| formula | space group | case | theory | remark | result |
|---|---|---|---|---|---|
| amorphous In-Zn oxide (In:Zn = 5:1) | - | O atom (bonded to 4 In; 3.95 Å from the defect) at interstitial H (charge -1; as a hydroxyl; nearest metals In at 2.6 Å, In at 2.6 Å, In at 2.7 Å, Zn at 2.9 Å and In at 2.9 Å) | r²SCAN | such values missed their lab check; a learned potential made the glass; it may ionize in a larger cell; metals trap two of the electrons, and in HSE06 such forms are almost never as stable as charge +1; includes a lasting rearrangement of the glass | C_Q(¹⁷O) 0.97 MHz; asymmetry η_Q of the quadrupole coupling tensor 0.14 |
| ordered Ga0.75Al0.25P | P-43m | carbon at an interstitial site (C_i), atomically ordered alloy | r2SCAN with HSE06 band edges | a lower state may be missing; such peaks were too low in GaN | peak photon energy emitted if hole capture by the -1 charge state is radiative 1.13 eV |
| ordered Hf0.5Zr0.5O2 | Pc | complex formed by fluorine substituting for oxygen and tungsten substituting for hafnium (F_O–W_Hf), polar orthorhombic phase, Hf and Zr in alternate (001) planes, charge +1, spin 1, on the O site with 2 Hf and 1 Zr at a mean 2.11 Å, about C1 symmetry, nucleus: Zr with 7 O at 2.03 to 2.29 Å, 3.38 Å from the atom with the most spin | DD-PBE0 on HSE06 geometries | - | Voronoi atomic spin population ρ 0.005 electrons |
| sphalerite zinc monoselenide | - | iron substituting for zinc (Fe_Zn), total spin moment of 5 μB in the +1 charge state and 4 μB in the 0 charge state | HSE06 + one-dimensional multiphonon theory | such values missed their lab check badly, and real capture can be far faster | direct MPE hole capture cross section at room temperature (initial charge 0) 1.2e-15 cm²; direct MPE hole capture cross section at 150 K (initial charge 0) 1.9e-15 cm²; direct MPE hole capture cross section at 450 K (initial charge 0) 8.2e-16 cm²; hole trapping coefficient at room temperature via direct multiphonon emission, trap charge state 0 prior to capture 1.4e-08 cm³/s; E_a of the hole-capture cross-section σ_p(T) around 300 K (initial charge state q = 0) -0.02 eV |
| platinum dialuminide | Fm-3m | unsupported 0.63-nm-thick nanosheet with (110) faces, made, number of atomic layers N = 3 | PBEsol on rescaled r2SCAN geometries | this method missed its lab check on elements' work functions | work function 4.59 eV |
| ordered ZnSe0.25S0.75 | P-43m | germanium substituting for sulfur (Ge_S), atomically ordered alloy | HSE | - | ZPL energy for hole capture by the -1 charge state 1.88 eV; structural relaxation energy after a defect of charge -1 captures a hole 0.47 eV; average vibrational quantum for hole capture by a center of charge -1 23 meV; Huang–Rhys factor S (lower bound, hole capture, q = -1) 20.8; classical barrier for nonradiative hole capture in charge state -1 1.04 eV; peak photon energy emitted if hole capture by the -1 charge state is radiative 1.40 eV |
| AlH3(N(CH3)3) adsorbed on Rh(111) precovered with 1.9 acac per nm² | - | 1.57 nm² cell, acac: acetylacetonate | r2SCAN+rVV10//rev-vdW-DF2 | the same calculation in rev-vdW-DF2 missed its lab check on clean surfaces; it may split as it lands; the slab's lower magnetic state isn't used; the clean surface's cell may differ in width | shift in adsorption energy vs. the clean surface (positive if weaker) 0.41 eV |
| individual Pb atom on an uncovered RuAl(110) substrate | - | - | rev-vdW-DF2 | the same calculation in r2SCAN+rVV10 missed its lab check on metal adatoms | adatom adsorption energy, E_ads = E(slab+atom) − E(slab) − E(atom) -4.098 eV |